## FeHfRh2 (space group P4/mmm)
HSE06 results
remark: not the ground state
B_0: 167 GPa

## InRh3Zn2 (space group P4/mmm)
PET-OMat-S (machine-learned potential) results
B_0: 158 GPa

## Cd3Zn2Te5 (space group I-4m2)
PET-OMAD-S (machine-learned potential) results
B_0: 42 GPa

## ordered Mg0.5Hg0.5Se0.75S0.25 (space group Pm)
PBEsol results
B_0: 51 GPa

## K5AgO2S (space group P4/mmm)
SevenNet-l3i5 (machine-learned potential) results
B_0: 24 GPa

## AlV3W2 (space group P4/mmm)
PET-OMat-S (machine-learned potential) results
B_0: 191 GPa

## Nb5VCN5 (space group P3m1)
PET-OMat-S (machine-learned potential) results
B_0: 303 GPa

## Be3CdZn2S6 (space group P3m1)
PET-OMat-S (machine-learned potential) results
B_0: 72 GPa